First-principles data

1. CoGeW (10-10) (space group #189), 20.7-Å-thick slab: r2SCAN meta-GGA average nearest-neighbour interatomic distance 2.404 Å, separation of the film's two opposite outermost atomic planes 19.93 Å, minimum interatomic distance 2.279 Å
2. CTi2V (11-20) (space group #194), 4.4-Å-thick slab: r2SCAN meta-GGA average nearest-neighbour interatomic distance 2.088 Å, separation of the film's two opposite outermost atomic planes 3.008 Å, minimum interatomic distance 2.013 Å
3. Ru2CoNi2Al5 (space group P4mm), (110) surface, 4.2 Å film: r2SCAN meta-GGA average nearest-neighbour interatomic distance 2.442 Å, separation of the film's two opposite outermost atomic planes 2.135 Å, minimum interatomic distance 2.395 Å
4. AgCu (11-20) (space group #166), 5.5-Å-thick slab: r2SCAN meta-GGA average nearest-neighbour interatomic distance 2.559 Å, separation of the film's two opposite outermost atomic planes 4.233 Å, minimum interatomic distance 2.507 Å
5. AuNi (001) (space group #129), 13.9-Å-thick slab: r2SCAN meta-GGA average nearest-neighbour interatomic distance 2.530 Å, separation of the film's two opposite outermost atomic planes 11.89 Å, minimum interatomic distance 2.400 Å
6. BaBi3 (111) (space group #221), 11.7-Å-thick slab: r2SCAN meta-GGA average nearest-neighbour interatomic distance 3.372 Å, separation of the film's two opposite outermost atomic planes 9.547 Å, minimum interatomic distance 3.219 Å
7. MgZn2-type Ni2U (10-10), 4.2-Å-thick slab: GGA-PBEsol average nearest-neighbour interatomic distance 2.518 Å, separation of the film's two opposite outermost atomic planes 2.738 Å, minimum interatomic distance 2.373 Å
8. PbB2Se4 (space group I422), (100) surface, 7.4 Å film: HSE06 hybrid DFT average nearest-neighbour interatomic distance 2.191 Å, separation of the film's two opposite outermost atomic planes 6.045 Å, minimum interatomic distance 2.044 Å
9. VMo (space group Pmmn), (100) surface, 9.2 Å film: r2SCAN meta-GGA average nearest-neighbour interatomic distance 2.487 Å, separation of the film's two opposite outermost atomic planes 7.707 Å, minimum interatomic distance 2.336 Å
10. Cs2SbOF5 (space group I4mm), (100) surface, 12.6 Å film: HSE06 hybrid DFT average nearest-neighbour interatomic distance 2.185 Å, separation of the film's two opposite outermost atomic planes 12.00 Å, minimum interatomic distance 1.829 Å
11. HfPt7 (100) (space group #139), 9.9-Å-thick slab: r2SCAN meta-GGA average nearest-neighbour interatomic distance 2.741 Å, separation of the film's two opposite outermost atomic planes 8.002 Å, minimum interatomic distance 2.699 Å
12. BeCdSSe (11-20) (space group #156), 5.7-Å-thick slab: HSE06 hybrid DFT average nearest-neighbour interatomic distance 2.213 Å, separation of the film's two opposite outermost atomic planes 4.553 Å, minimum interatomic distance 2.048 Å
13. N4VZr4 (110) (space group #87), 9.8-Å-thick slab: r2SCAN meta-GGA average nearest-neighbour interatomic distance 2.106 Å, separation of the film's two opposite outermost atomic planes 8.586 Å, minimum interatomic distance 2.029 Å
14. Ru3RhAl4 (space group P4/mmm), (110) surface, 6.3 Å film: r2SCAN meta-GGA average nearest-neighbour interatomic distance 2.550 Å, separation of the film's two opposite outermost atomic planes 4.211 Å, minimum interatomic distance 2.534 Å
15. Sb2SrTi (11-20) (space group #166), 6.2-Å-thick slab: r2SCAN meta-GGA average nearest-neighbour interatomic distance 2.892 Å, separation of the film's two opposite outermost atomic planes 4.909 Å, minimum interatomic distance 2.737 Å
16. Au3In2Bi (space group Cmcm), (010) surface, 7.7 Å film: GGA-PBEsol average nearest-neighbour interatomic distance 2.755 Å, separation of the film's two opposite outermost atomic planes 6.241 Å, minimum interatomic distance 2.693 Å